Computed values

We ran RPBE//r²SCAN+rVV10 on the reaction RuCpEt(CO)2 → RuC9H10O2* (in which its C bonds to the surface's N; RuCpEt(CO)2 = dicarbonyl(cyclopentadienyl)(ethyl)ruthenium) on TiN (100), bare (surface cell area 1.16 nm²) (remark: r2SCAN+rVV10 missed its lab check on barriers; the saddle may be that of another motion) and found that its activation barrier relative to the adsorbed state is 1.24 eV and its energy of the transition state with respect to the separated reactants is 1.70 eV. When the reaction O-H* + Ir(MeCp)(chd) → O-Ir(chd)* + MeCpH (Ir(MeCp)(chd) = (1,3-cyclohexadiene)(methylcyclopentadienyl)iridium) on OH-terminated amorphous SiO2 (4.1 OH nm⁻²) (surface cell area 1.45 nm²) is calculated with HSE06-D3(BJ)//r²SCAN+rVV10 (remark: r2SCAN+rVV10 missed its lab check on barriers; a lower path may exist; one patch of a glass that a learned potential made; the slab has a lower form), the activation barrier relative to the adsorbed state is 2.00 eV and the energy of the transition state with respect to the separated reactants is 0.81 eV. When the reaction O-H* + MoCl5 → O-MoCl4* + HCl at a full inhibitor layer of (dimethylamino)dimethyl(3,3,3-trifluoropropyl)silane (bound by SiMe2(C2H4CF3)(NMe2) + H* → SiC5H10F3* + C2H7N; 1.8 per nm²) on OH-terminated amorphous Al2O3 (7.2 OH nm⁻²) (10 Pa gas pressure, 1.11 nm² cell) is calculated with transition-state theory on optB88-vdW//r²SCAN+rVV10 (remark: not checked against measurements; an unconfirmed saddle; one patch of a glass that a learned potential made; the slab has a lower form; with estimated vibrations), the activation energy of the reaction from the adsorbed state, from the local Arrhenius slope at 400 °C is 1.19 eV, the log10(k/s⁻¹) from the adsorbed state at 400 °C is 4.9, the base-10 logarithm of the reverse rate coefficient in s⁻¹ at 400 °C is 5.9 and the log10 γ (γ = reaction probability per collision) at 400 °C is -8.3. We ran transition-state theory on r²SCAN+rVV10 on MoO2Cl2 adsorbed on a full inhibitor layer of (dimethylamino)trimethylsilane (bound by SiMe3(NMe2) + H* → SiC3H9* + C2H7N; 3.1 per nm²), less one molecule per cell, on surface-hydroxylated (-111)-oriented monoclinic HfO2 carrying 2.3 terminally bound and 2.3 bridged OH per nm² (10 Pa gas pressure, 1.31 nm² cell) (remark: not checked against measurements; the reference layer relaxed to a lower form; with estimated vibrations) and found that its log10(equilibrium coverage) of the molecularly adsorbed species at 400 °C, as a fraction of sites and with reactions neglected is 0.0. When the reaction HfCp(NMe2)3 → C11H22HfN3* + H* (by C-H scission; HfCp(NMe2)3 = (cyclopentadienyl)tris(dimethylamido)hafnium) at a full inhibitor layer of isopropanol (bound by iPrOH → C3H7O* + ½ H2; 3.4 per nm²) on bare copper(111) (10 Pa gas pressure, 1.48 nm² cell) is calculated with transition-state theory on rev-vdW-DF2//r²SCAN+rVV10 (remark: not checked against measurements; the inhibitors move aside, over an unknown barrier; with estimated vibrations), the activation energy of the reaction from the adsorbed state, from the local Arrhenius slope at 250 °C is 1.11 eV, the log10(k/s⁻¹) from the adsorbed state at 250 °C is 2.1 and the log10 γ (γ = reaction probability per collision) at 250 °C is -12.5. We ran rev-vdW-DF2//r²SCAN+rVV10 on the reaction [C5H14NSi]* + Y(MeCp)3 → MeCp* + [C5H14NSi]Y(MeCp)2* (Y(MeCp)3 = tris(methylcyclopentadienyl)yttrium) at a full inhibitor layer of (dimethylamino)trimethylsilane (bound by SiMe3(NMe2) → SiC5H14N* + ½ H2; 2.0 per nm²) on bare W(110) (1.48 nm² cell) (remark: not checked against measurements) and found that its reaction energy from the separated reactants to the adsorbed products is 0.63 eV. We ran optB88-vdW//r²SCAN+rVV10 on the reaction MoO2Cl2 → MoOCl2* + O* at a full inhibitor layer of CF3C2H4SH (bound by CF3C2H4SH → C3H4SF3* + ½ H2; 5.9 per nm²) on bare molybdenum(110) (surface cell area 1.54 nm²) (remark: not checked against measurements; the top may be a constrained point on the way into the layer) and found that its energy of the transition state with respect to the separated reactants is 3.72 eV and its increase in TS energy caused by the inhibitor, relative to the uninhibited surface, each at its best site is 8.35 eV. We ran r²SCAN+rVV10 on the reaction C4H11OSi* + H2 → SiMe3(OMe) + H* at a full inhibitor layer of methoxytrimethylsilane (bound by SiMe3(OMe) → SiC4H11O* + ½ H2; 2.5 per nm²) on bare ruthenium(0001) (surface cell area 1.57 nm²) (remark: some of the layer's molecules broke further as it was packed) and found that its Bader charge on the reacting C atom in the transition state is -0.94 e and its Bader charge on the reacting O atom in the transition state is -1.40 e. We ran transition-state theory on r²SCAN+rVV10 on the reaction O-H* + Mo(PhEt)2 → O-Mo(PhEt)(PhEt·H)* (Mo(PhEt)2 = bis(ethylbenzene)molybdenum) on amorphous WO3 surface bearing 4.1 OH groups per square nanometer, a model of the native oxide on W metal (10 Pa gas pressure, 1.46 nm² cell) (remark: this method missed its lab check on sticking probabilities; a lower path may exist; a spin crossing wasn't calculated; an electron probably moves on adsorption; one patch of a glass that a learned potential made; the adsorbed molecule is an ion; the path was followed in a higher electronic state; with estimated vibrations) and found that its log10 of the attempt frequency for reaction from the adsorbed state in s⁻¹ at 250 °C is 11.1 and its log10(k/s⁻¹) from the adsorbed state at 250 °C is -0.3. When bis(acetylacetonato)dicarbonylruthenium adsorbed on OH-terminated amorphous TiO2 (4.1 OH nm⁻²) (surface cell area 1.46 nm²) is calculated with r²SCAN+rVV10 (remark: not checked against measurements; a lower, reacted state exists; one patch of a glass that a learned potential made), the energy change on adsorption of the intact molecule (negative if bound) is -1.30 eV. When the reaction N-H* + Ru(dmbd)(CO)3 → N-Ru(CO)3(dmbd·H)* (Ru(dmbd)(CO)3 = tricarbonyl(2,3-dimethylbutadiene)ruthenium) on NH2- and H-passivated Si(100)-(2×1) with one of each on every dimer and the NH2 groups lined up on a single side of the row (surface cell area 1.18 nm²) is calculated with optB88-vdW//r²SCAN+rVV10 (remark: not checked against measurements), the reaction energy from the separated reactants to the adsorbed products is 0.32 eV. When the reaction Mo(PhEt)2 → C16H19Mo* + H* (by C-H scission; Mo(PhEt)2 = bis(ethylbenzene)molybdenum) on a-MoO3 with 4.1 OH/nm² (Mo native oxide model) (10 Pa gas pressure, 1.46 nm² cell) is calculated with transition-state theory on rev-vdW-DF2//r²SCAN+rVV10 (remark: this method missed its lab check on sticking probabilities; a higher saddle may lie on the way; a lower path may exist; one patch of a glass that a learned potential made; with estimated vibrations), the log10(k/s⁻¹) from the adsorbed state at 250 °C is -11.4. We ran transition-state theory on r²SCAN+rVV10 on the reaction Hf(NMe2)4 → C8H23HfN4* + H* (by C-H scission, on the surface's metal atoms; Hf(NMe2)4 = tetrakis(dimethylamido)hafnium) at a full inhibitor layer of ethanol (bound by EtOH → C2H5O* + ½ H2; 7.8 per nm²), less one molecule per cell, on bare TaN(100), cubic phase, distorted (10 Pa gas pressure, 1.54 nm² cell) (remark: not checked against measurements; its electronic state is in doubt; the ideal slab's distortion is peculiar to this cell; with estimated vibrations) and found that its activation energy of the reaction from the adsorbed state, from the local Arrhenius slope at 250 °C is 2.34 eV, its log10 of the attempt frequency for reaction from the adsorbed state in s⁻¹ at 250 °C is 6.6 and its log10(k/s⁻¹) from the adsorbed state at 250 °C is -15.9. We ran transition-state theory on HSE06-D3(BJ)//r²SCAN+rVV10 on the reaction [C4H9S]* + Ru(EtCp)2 → EtCp* + [C4H9S]Ru(EtCp) (Ru(EtCp)2 = bis(ethylcyclopentadienyl)ruthenium) at a full inhibitor layer of butanethiol (bound by BuSH + OH* → C4H9S* + H2O; 5.8 per nm²) on hydroxylated hexagonal La2O3(0001), with 10.0 OH per nm² (1.20 nm² cell, gas at 10 Pa) (remark: not checked against measurements; crowded by its periodic images; from a constrained structure, not a true saddle; the final products' energy is unknown; the slab has a lower form; the surface has many forms, and lower ones may exist; with estimated vibrations) and found that its base-10 logarithm of the per-site net rate in s⁻¹ at 150 °C, assuming no competing reactions is -124.9, its base-10 logarithm of the per-site net rate in s⁻¹ at 250 °C, assuming no competing reactions is -101.3 and its base-10 logarithm of the per-site net rate in s⁻¹ at 350 °C, assuming no competing reactions is -85.3. When the reaction O-H* + HfCl4 → O-HfCl3* + HCl at a full inhibitor layer of ethanol (bound by EtOH + OH* → C2H5O* + H2O; 5.6 per nm²), less one molecule per cell, on Cu2O(100) slab with 5.6 bridge-bonded OH per nm² (native Cu oxide model) (10 Pa gas pressure, 1.43 nm² cell) is calculated with transition-state theory on r²SCAN+rVV10 (remark: not checked against measurements; with estimated vibrations), the activation energy of the reaction from the adsorbed state, from the local Arrhenius slope at 250 °C is 0.86 eV, the base-10 logarithm of the reverse rate coefficient in s⁻¹ at 250 °C is 10.1 and the log10 γ (γ = reaction probability per collision) at 250 °C is -2.8. When the reaction MoCl5 → MoCl4* + Cl* at a full inhibitor layer of aniline (bound by aniline + OH* → C6H6N* + H2O; 4.9 per nm²), less one molecule per cell, on hydroxylated (0001) surface of wurtzite ZnO with 5.6 bridging OH groups per nm² (surface cell area 1.44 nm²) is calculated with optB88-vdW//r²SCAN+rVV10 (remark: not checked against measurements; the inhibitors move aside, over an unknown barrier; the polar slab has an unscreened field; the top may be a constrained point on the way into the layer; the top of the way in, as none of the reaction's own was located), the energy of the transition state with respect to the separated reactants is -0.53 eV and the increase in TS energy caused by the inhibitor, relative to the uninhibited surface, each at its best site is 3.46 eV.